When YSc₂N₃ (#164) (+1.6% uniaxial strain along [1-100]) is calculated with PBE, the lattice constant a is 3.327 Å, the c-axis lattice parameter is 8.030 Å, the ρ is 4.810 g/cm³, the ⟨dNN⟩ is 2.309 Å, the shortest bond length from Y to its first coordination sphere is 2.389 Å and the distance from yttrium to the furthest atom in its first coordination sphere is 2.405 Å. We ran PBEsol on PtPdZn₂ (#47) and found that its lattice constant a is 2.845 Å, its b-axis lattice constant is 3.421 Å, its c-axis lattice parameter is 5.695 Å, its ρ is 12.95 g/cm³, its ⟨dNN⟩ is 2.641 Å and its shortest bond length from Pt to its first coordination sphere is 2.642 Å. When SnGeTi2O8 (P3) (at 6 GPa) is calculated with r2SCAN, the lattice constant a is 5.062 Å, the c-axis lattice parameter is 9.758 Å, the ρ is 3.183 g/cm³, the ⟨dNN⟩ is 1.769 Å, the shortest bond length from O to its first coordination sphere is 1.701 Å and the distance from oxygen to the furthest atom in its first coordination sphere is 1.927 Å. When TiMoSeS (#156) (-0.75% uniaxial strain along [11-20]) is calculated with PBEsol, the lattice constant a is 3.258 Å, the c-axis lattice parameter is 6.613 Å, the ρ is 6.995 g/cm³, the ⟨dNN⟩ is 2.455 Å, the shortest bond length from Mo to its first coordination sphere is 2.437 Å and the distance from molybdenum to the furthest atom in its first coordination sphere is 2.604 Å. When Rb₂FeAs₂O₇ (#9) is calculated with PBE+U, the lattice constant a is 7.424 Å, the b-axis lattice constant is 13.85 Å, the c-axis lattice parameter is 10.29 Å and the β (conventional cell) is 110.0 deg. We ran PBEsol on AgAl (#187) and found that its lattice constant a is 2.937 Å, its c-axis lattice parameter is 4.337 Å, its ρ is 6.912 g/cm³ and its ⟨dNN⟩ is 2.753 Å. When Al₄C₂Sn (#160) (at 2 GPa) is calculated with PBE+D3(BJ), the lattice constant a is 3.215 Å, the c-axis lattice parameter is 34.80 Å, the ρ is 4.008 g/cm³, the ⟨dNN⟩ is 2.130 Å, the shortest bond length from C to its first coordination sphere is 1.877 Å and the distance from carbon to the furthest atom in its first coordination sphere is 2.133 Å. In the lab, Hf0.5Ti0.5O2 (Pbcn) at ambient pressure shows a density of 7.21 g/cm³. When ordered Hf₀.₅Ti₀.₅O₂ (#31) (at 10 GPa) is calculated with PBE, the lattice constant a is 3.088 Å, the b-axis lattice constant is 9.333 Å, the c-axis lattice parameter is 4.654 Å, the ρ is 7.188 g/cm³, the ⟨dNN⟩ is 1.976 Å and the shortest bond length from Hf to its first coordination sphere is 2.047 Å. When VMn2Al (Fm-3m) is measured, a = 5.909 Å (L2_1 Heusler, polycrystal, 298 K, as-cast, partial atomic disorder, X-ray diffraction). When Heusler VMn₂Al (#225) is calculated with PBE (remark: doubtful), the lattice constant a is 5.811 Å, the ρ is 6.356 g/cm³ and the ⟨dNN⟩ is 2.516 Å. Measurements on SnCu (P63/mmc) find a = 4.198, c = 5.096 Å (NiAs type). We ran r2SCAN on NiAs-type SnCu and found that its lattice constant a is 4.143 Å, its c-axis lattice parameter is 5.004 Å, its ρ is 8.135 g/cm³, its ⟨dNN⟩ is 2.601 Å, its shortest bond length from Cu to its first coordination sphere is 2.502 Å and its distance from copper to the furthest atom in its first coordination sphere is 2.700 Å. We ran PBE on Hf2ZrCN2 (C2) (C2 order) and found that its lattice constant a is 5.621 Å, its b-axis lattice constant is 9.757 Å, its c-axis lattice parameter is 5.623 Å, its ρ is 11.14 g/cm³, its ⟨dNN⟩ is 2.274 Å and its β (conventional cell) is 109.3 deg. When FeTaS₄ (#187) is calculated with PBE+D3(BJ), the lattice constant a is 3.232 Å, the c-axis lattice parameter is 11.44 Å, the ρ is 5.854 g/cm³, the ⟨dNN⟩ is 2.366 Å, the shortest bond length from Ta to its first coordination sphere is 2.452 Å and the distance from tantalum to the furthest atom in its first coordination sphere is 2.452 Å. We ran PBE on TlReS₄ (#141) (at 2 GPa) and found that its lattice constant a is 6.469 Å, its c-axis lattice parameter is 16.26 Å, its ρ is 5.063 g/cm³, its ⟨dNN⟩ is 2.322 Å, its shortest bond length from S to its first coordination sphere is 2.147 Å and its distance from sulfur to the furthest atom in its first coordination sphere is 2.147 Å. We ran PBEsol on ScInO3 (R3c) and found that its lattice constant a is 5.410 Å, its c-axis lattice parameter is 14.44 Å, its ρ is 5.657 g/cm³, its ⟨dNN⟩ is 2.074 Å, its shortest bond length from O to its first coordination sphere is 2.061 Å and its distance from oxygen to the furthest atom in its first coordination sphere is 2.270 Å. We ran PBEsol on Na2CoGeO4 (Pmn21) (no spin) and found that its lattice constant a is 6.628 Å, its b-axis lattice constant is 6.026 Å, its c-axis lattice parameter is 5.220 Å, its ρ is 3.848 g/cm³ and its ⟨dNN⟩ is 1.910 Å. When Ru₃Co (#187) is calculated with PBEsol, the lattice constant a is 2.660 Å, the c-axis lattice parameter is 8.279 Å, the ρ is 11.86 g/cm³, the ⟨dNN⟩ is 2.559 Å, the shortest bond length from Co to its first coordination sphere is 2.542 Å and the distance from cobalt to the furthest atom in its first coordination sphere is 2.660 Å.